First-principles data

Calculations on the aqueous cleavage of the Ge-Ge bond of Ge(OH)F2-GeH3 (a cluster model of germanium) by HF (3 further explicit waters, etchant at 1 mol/L, associative path) with PBE0-D3(BJ)/SMD//B3LYP-D4 (remark: this method missed its lab check) yield a Gibbs free energy of the reactant complex relative to the separated reactants at 25 °C of 20.0 kJ mol⁻¹, a ΔG at 25 °C from the separated reactants to the first transition state (Ge–F bond formation with hydrogen transfer) of 28.5 kJ mol⁻¹, a ΔG(INT) vs. separated reactants (adduct, 25 °C) of 27.1 kJ mol⁻¹, a relative Gibbs free energy of transition state 2 at 25 °C (Ge–Ge bond cleavage and H transfer, separated reactants taken as zero) of 195.6 kJ mol⁻¹ and a Gibbs free energy of the product complex relative to the separated reactants at 25 °C of 36.6 kJ mol⁻¹.

Calculations on Ta_Ga in GaP (M_tot = 0 μ_B at q = +2, M_tot = 1 μ_B at q = +1) with HISS yield a mass-weighted lattice relaxation ΔQ between the +2 and +1 charge states of 1.26 amu^½ Å and a maximum displacement of any atom between the q = +2 and q = +1 geometries of 0.04 Å.

Calculations on the Ga_Zn-Li_Zn complex in GaInO4Zn (space group P2/m) (Ga and Zn ordered in rows, charge +1, spin 1/2, about C1 symmetry, nucleus: Ga with 5 O at 1.87 to 2.12 Å, 1.92 Å from the atom with the most spin) with HSE06 hybrid DFT yield a spin density integrated over the atom's Voronoi cell of -0.011 electrons, a s-projected spin magnetization within the atom's PAW sphere of -0.005 electrons and a p-orbital spin population in the atom's PAW sphere of -0.010 electrons.

Calculations on CH3C(CH2)NCCH3(ads) → CH3CNC(CH2)CH2(ads) + H(ads) on Al/Cu-terminated θ-CuAl2(101) with rev-vdW-DF2 (remark: this method missed its lab check) yield an energy barrier for the surface reaction from the adsorbed initial state of 1.02 eV.